{"compound": "amorphous InGaZnO4", "system": "Zn atom (bonded to 4 O; 3.47 Å from the defect) at an O vacancy holding one H (charge -1; as H on metal; the missing O was bonded to 1 In, 1 Ga and 2 Zn; nearest metals Ga at 2.0 Å, In at 2.1 Å, Zn at 2.3 Å, Zn at 2.4 Å and In at 3.6 Å)", "method": "r2SCAN meta-GGA", "remark": "not checked against measurements; a learned potential made the glass; it may ionize in a larger cell; metals trap two of the electrons, and in HSE06 such forms are almost never as stable as charge +1; without the cell's charged background, about 0.2 eV higher per unit of positive charge; with the core hole its sign may differ", "initial-state Zn 1s core-level binding energy shift relative to the Zn average in the defect-free film [eV]": -0.29, "change in the atom's initial-state Zn 1s binding energy on introducing the defect [eV]": 0.04}